Calculated properties

compound; space group; functional; remark; heat of formation [eV atom⁻¹]; experimental value
cubic Mg2Pd6B; Fm-3m, no. 225; mBEEF; -; -0.68; -
monoclinic TiGa2F8; C2/m, no. 12; HSE06 hybrid DFT; -; -2.93; -
U2SbN2; P-3m1; OFR2; -; -1.32; -
chalcopyrite silver gallium telluride; -; GGA-PBEsol; -; -0.24; formation enthalpy -140.2 kJ/mol
rhombohedral LiRuPb2O6; R3, no. 146; MS-B86bl; doubtful: it includes the strain energy of another functional's geometry; -0.98; -
tetragonal Ca4Fe4P4CN3; I4mm, no. 107; r2SCAN meta-GGA; doubtful: it includes the strain energy of another functional's geometry; -0.78; -
cubic CoNi; Pm-3m, no. 221; WC; doubtful: it includes the strain energy of another functional's geometry; 0.16; -
monoclinic LiTaI6; C2/m, no. 12; PET-OMat-S+D3(BJ) (machine-learned potential); -; -0.92; -
tetragonal MgSn3O4; P4mm, no. 99; rev-vdW-DF2; -; -1.69; -
Ta2NbW5; Cmmm; optB88-vdW; doubtful: it includes the strain energy of another functional's geometry; -0.09; -
monoclinic Cd3Pb3Se2Te4; Cm, no. 8; MACE-MPA-0 (machine-learned potential); -; -0.42; -
CsMg3ZnPAs2; Pmm2; PBEsol+D3(BJ); doubtful: it includes the strain energy of another functional's geometry; -0.55; -
orthorhombic HfGe2SiO8; Pmmn, no. 59; r2SCAN meta-GGA; -; -2.52; -
tetragonal SrB2S4; I4/m, no. 87; PBEsol+D3; -; -1.03; -
LiAlSe2; I-42d; HSE06 hybrid DFT; doubtful: it includes the strain energy of another functional's geometry; -1.25; -
tetragonal Cu4In3; I4/mmm, no. 139; SOGGA11; -; 0.06; -